Computed values

Calculations on a two-dimensional structure of ReSTe (on the lattice of NbSTe) with PBE yield a DOS within ~0.2 eV of E_F of 0.878 states/eV per atom and a spin polarization near E_F of 8.35 %.